| crystal | symmetry | system | method | remark | result |
|---|---|---|---|---|---|
| gaseous MnI3 | - | name: manganese triiodide | B2GP-PLYP-D3(BJ)//ωB97X-D3(BJ) | not checked against measurements; probably a little low, as the bonds to iodine come out too short | vertical electron affinity 3.31 eV |
| bare Cu(111) | - | Cl atom (bonded to Si) of intact adsorbed SiH3Cl, coverage 1.14 per nm² | RPBE ΔSCF on r2SCAN+rVV10 geometries | its lab check passed, but had no case like this; at best metastable, as a reacted form is lower | core-level Cl 2p3/2 binding energy (from the Fermi level, calibrated to one measured line) 199.14 eV |
| amorphous oxide with a metal composition of In:Ga:Zn = 1:3:6 | - | O atom (bonded to 3 Ga at 1.91 Å), defect-free, quenched sample 3 | DFT-r2SCAN | such values missed their lab check; a learned potential made the glass | quadrupole coupling C_Q of ¹⁷O 5.56 MHz; field-gradient asymmetry η 0.82 |
| gas-phase DEA channel MnI(CO)4 + e⁻ → MnI(CO)3⁻ + CO | - | - | r2SCAN-D4//ωB97X-D3(BJ) | not checked against measurements; the double hybrid and the other functionals disagree | thermochemical threshold energy at 0 K -1.07 eV |
| wurtzite ZnO | P63mc | interstitial Fe, in the growth that favours it most, with chemical potentials relative to the elements of 0 eV for Fe | r2SCAN with HSE06 band edges | a lower state may be missing; not checked against measurements | formation energy with Fermi level at valence band top (charge +2) -1.27 eV; formation energy with Fermi level at valence band top (charge +1) 0.93 eV; formation energy with Fermi level in mid gap 1.27 eV |
| amorphous In-Ga-Zn oxide (In:Ga:Zn = 1:1:2) | - | O atom (neighbours Ga at 1.87 Å (which has 3 O), Zn at 1.97 Å (4 O), In at 2.16 Å (5 O), Zn at 2.32 Å (5 O); 3.04 Å from the defect) at an O vacancy (charge +1; the missing O was bonded to 2 Ga and 1 Zn; nearest metals Ga at 1.6 Å, Ga at 2.0 Å, Zn at 2.3 Å, Zn at 3.5 Å and Ga at 3.6 Å) | HSE06 on r2SCAN geometries | not checked against measurements; a learned potential made the glass; this form is never the stable one in HSE06 | isotropic ¹⁷O hyperfine coupling -40.0 MHz; principal ¹⁷O hyperfine value (smallest in size) -26.6 MHz; principal ¹⁷O hyperfine value (middle in size) -26.8 MHz; principal ¹⁷O hyperfine value (largest in size) -66.6 MHz |
| Cl⁻ production by DEA to gas-phase SiClBrI2 with SiBrI2 as the neutral fragment | - | - | ωB97M-V//ωB97X-D3(BJ) | not checked against measurements | thermochemical threshold energy at 0 K 0.84 eV |
| pristine TiN(100) | - | reaction MoCl5 → MoCl4* + Cl* at a full inhibitor layer of butyltrihydroxysilane (bound by Si(nBu)(OH)3 → SiC4H11O3* + ½ H2; 5.6 per nm²), less one molecule per cell,, 1.78 nm² cell, gas at 10 Pa | transition-state theory on rev-vdW-DF2//r2SCAN+rVV10 | not checked against measurements; a product has no bond to the surface, and might desorb; an unconfirmed saddle; with estimated vibrations | log10 of the reverse rate constant in s⁻¹ (400 °C) 3.8 |
| diamond cubic Si | Fd-3m | Se on Si's site next to interstitial N, charge +1, Cs symmetry | RPBE at r2SCAN's lattice | - | mean distance from N to 3 Si neighbours (for the defect's N, 64-site cell, one k-point) 1.747 Å |
| Lu-Zn-Sn compound LuZnSn2 | P4/nmm, No. 129 | r2SCAN structure | r2SCAN+SOC | - | mean Fermi velocity 8.64 ×10⁵ m/s |
| aqueous conversion of [Al(OH)2(H2O)3]⁺ (trigonal bipyramidal, singlet) to [Al(OH)2(H2O)4]⁺ (octahedral, singlet) | - | balanced by liquid water | r2SCAN-D4/SMD//B3LYP-D4 with no outer waters | not checked against measurements | standard Gibbs energy change at 25 °C 1.6 kJ/mol |
| bare W(110) | - | surface W atom (bonded to 10 W, and to F of the adsorbate; level with the adsorbate-free surface's top heavy atom; one of 4 alike) beside the adsorbed product of the step MoF6 → MoF5* + F*, coverage 0.88 per nm² | RPBE ΔSCF on r2SCAN+rVV10 geometries | its lab check passed, but had no case like this; the product may have lower forms | core-level W 4f7/2 binding energy (from the Fermi level, calibrated to one measured line) 31.42 eV; core-level W 4f7/2 binding-energy shift (relative to the substrate's own line) 0.03 eV |
| gas-phase ligand-exchange reaction PtCl2(CO)2 + Si2H6 → PtHCl(CO)2 + SiH3SiH2Cl | - | - | ωB97X-D3(BJ) | - | reaction entropy at 298 K and 1 bar 29.3 J/(mol K); zero-point contribution to the reaction enthalpy 2.6 kJ/mol |
| low-density a-InGaZnO4 (ρ = 5.24 g/cm³) | - | O atom (bonded to 2 In and 1 Ga at 1.82 to 2.44 Å), defect-free, quenched sample 4 | HSE06 on r2SCAN geometries | such values missed their lab check; a learned potential made the glass | quadrupole coupling C_Q of ¹⁷O 6.23 MHz |
| non-crystalline Ga-Zn oxide of metal composition Ga:Zn = 1:1 | - | Zn atom (bonded to 5 O; 2.84 Å from the defect) at interstitial H (charge +1; as a hydroxyl; nearest metals Ga at 2.3 Å, Zn at 2.3 Å, Ga at 2.4 Å, Ga at 2.6 Å and Zn at 2.8 Å) | LAK on r2SCAN geometries | such values missed their lab check; a learned potential made the glass | quadrupole coupling C_Q of ⁶⁷Zn 23.5 MHz |
| first transition state in the aqueous cleavage of the Si-F bond of Si(OSiH3)3-F (a cluster model of fluorinated SiO2) by water (helped by HF) | - | 3 further explicit waters, etchant at 1 mol/L, associative path; at this point: Si-O forms and H transfer | ωB97M-V/SMD//B3LYP-D4 | - | Si-F Wiberg bond order (bond to the leaving group) 0.50; intrinsic atomic orbital charge on the central Si 1.91 e; intrinsic atomic orbital charge on the leaving F -0.61 e; Si-O Wiberg bond order (forming bond) 0.37 |
| *BBB → *B2 + *B on TaSi2(10-12) (Si-terminated) | - | - | harmonic transition-state theory on optB88-vdW//rev-vdW-DF2 | the same calculation in rev-vdW-DF2 missed its lab check on barriers; the saddle has no imaginary mode on a rigid slab | log10 of the backward rate constant in s⁻¹ (300 °C, per site at unit coverages) 8.9 |
| dissociation of gaseous SiHFI2⁺ into SiFI2 and H⁺ | - | - | ωB97M-V//ωB97X-D3(BJ) | not checked against measurements | dissociation energy at 0 K 7.66 eV |
| the aqueous cleavage of the Si-O bond of Si(OH)3-OSn(OH)3 (a cluster model of a silicate of Sn) by F⁻ | - | 3 further explicit waters, etchant at 1 mol/L, associative path | r2SCAN-D4/SMD//B3LYP-D4 | this method missed its lab check; the change with temperature is unreliable; the metal has fewer neighbors than in many solids, so may react far more easily than its film; the metal may hold too few waters; forms with a further bridge, which can be much lower, were left out | log10 of the Eyring rate per bond in s⁻¹ (80 °C, 1 mol/L of etchant) 4.8 |
| amorphous SiO2 (densified) | - | one Cl2 molecule, at one cell's lowest site, centred 2.48 Å from the nearest atom of the undisturbed glass, closest contact Cl to O 2.78 Å | r2SCAN+rVV10 | not checked against measurements; the glass is a bond-switching model; for the intact gas, which may also react with the glass | solution energy (from the free gas, negative if bound) 0.22 eV; zero-point correction to the solution energy 0.04 eV |
| clean Mo(110) surface | - | MoO2Cl2 adsorbed on a full inhibitor layer of N,N-dimethylaniline (bound by PhNMe2 → C8H10N* + ½ H2; 2.0 per nm²), 1.54 nm² cell | transition-state theory on optB88-vdW//r2SCAN+rVV10 | not checked against measurements; with estimated vibrations | Arrhenius activation energy of molecular desorption (400 °C) 2.63 eV; log10 of the rate constant of molecular desorption in s⁻¹ (250 °C) -7.2; log10 of the rate constant of molecular desorption in s⁻¹ (400 °C) -1.5; log10 of the rate constant of molecular desorption in s⁻¹ (550 °C) 2.0 |
| wurtzite InN | P6_3mc, No. 186 | C at an interstitial site, with the pure elements as reservoirs | r2SCAN with HSE06 band edges | an unsure finite-size correction; a lower state may be missing; not checked against measurements | formation energy with Fermi level in mid gap 0.71 eV; most stable charge with Fermi level in mid gap 4 e |
| m-HfO2 | - | Sn–N defect pair (Sn_Hf–N_i), charge +3 | DFT-r2SCAN | such values missed their lab check, which had only other elements | initial-state Hf 4f binding-energy shift from the perfect crystal (one atom 3.3 Å from the defect's centre) 0.76 eV; initial-state Hf 4f binding-energy shift from the perfect crystal (one atom 3.5 Å from the defect's centre) 0.83 eV; initial-state Hf 4f binding-energy shift from the perfect crystal (one atom 3.6 Å from the defect's centre, the lower in value of 2 sorts there) 0.49 eV; initial-state Hf 4f binding-energy shift from the perfect crystal (one atom 3.6 Å from the defect's centre, the higher in value of 2 sorts there) 0.69 eV; initial-state Hf 4f binding-energy shift from the perfect crystal (one atom 3.7 Å from the defect's centre) 0.50 eV |
| gaseous FeBr2(CO) | - | name: dibromo(carbonyl)iron | r2SCAN-D4//ωB97X-D3(BJ) | not checked against measurements; the double hybrid and the other functionals disagree | vertical electron affinity 1.99 eV |
| Ca/Si co-doped zinc-blende AlN (4.17% Ca and 4.17% Si, as fractions of cation sites) | - | stress-free, one quasi-random Al44Ca2Si2N48 cell | r2SCAN+rVV10 | - | volume per cation site 21.17 Å³ |
| one rhodium atom on free-standing monolayer 1H-WS2 with oxygen in place of one sulfur of the upper face | - | - | RPBE on r2SCAN+rVV10 geometries | not checked against measurements | barrier to pass through the sheet from where it lands (from above) 4.87 eV; barrier to pass through the sheet from where it lands (from below) 5.30 eV |
| Si2N2O | Cmc2_1, No. 36 | vacant O site, net spin 0 μB at charge +2 and 1 μB at charge +1 | HISS | one charge is never the lowest (negative U); from an extrapolated curve; such barriers missed their lab check, and real ones can be far lower | classical capture barrier from the configuration-coordinate curves (electron capture at charge +2) 0.91 eV |
| NH3 adsorbed on Rh(111) precovered with 6.0 NH per nm² | - | 1.01 nm² cell | RPBE//rev-vdW-DF2 | the same calculation in rev-vdW-DF2 missed its lab check on clean surfaces | adsorption energy (negative if bound) -0.05 eV; change in adsorption energy from the clean surface (positive if weaker) 0.54 eV |
| Cu-Al compound Cu4Al | P2_13, No. 198 | r2SCAN structure | LAK | - | ballistic conductance per area (across the (001) plane) 0.403 ×10¹⁵ S/m²; ballistic conductance per area (across the (110) plane) 0.399 ×10¹⁵ S/m²; ballistic conductance per area (across the (111) plane) 0.410 ×10¹⁵ S/m² |
| a free-standing (111) film of 5 cation layers cut from non-polar orthorhombic (Pbcn) ZrO2 | - | indexed on a 5.0 × 5.6 × 5.2 Å cell, with 2 × (O replaced by NH) on each face per 48 Å² cell | r2SCAN+rVV10 | the same calculation in HSE06 missed its lab check; the Pbcn crystal isn't quite a minimum; it may have no barrier to the lower form; sensitive to the arrangement of H; only metastable; the k-mesh can miss a band edge | ionisation energy (from the bulk band edge, mean of both faces) 7.21 eV |
| gaseous SiI3OCH(CH2N(CH3)2)(CH3) | - | 10 Pa in 100 Pa of N2 | unimolecular rate theory on r2SCAN-D4//PBE0-D3(BJ) | the same calculation in ωB97M-V missed its lab check on main-group rates; faster routes may be missing | log10 of an upper bound on the total one-step unimolecular decomposition rate in s⁻¹ (100 °C) -13.7; log10 of an upper bound on the total one-step unimolecular decomposition rate in s⁻¹ (200 °C) -7.8; log10 of an upper bound on the total one-step unimolecular decomposition rate in s⁻¹ (300 °C) -3.8; log10 of an upper bound on the total one-step unimolecular decomposition rate in s⁻¹ (400 °C) -0.7; temperature at which an upper bound on the total one-step unimolecular decomposition rate reaches 0.01 s⁻¹ 355 °C |
| gas-phase reaction Cr(CO)5(PH3) → Cr(CO)5 + PH3 | - | - | ωB97M-V//PBE0-D3(BJ) in PySCF | this method missed its lab check | bond dissociation enthalpy at 298 K 136.5 kJ/mol |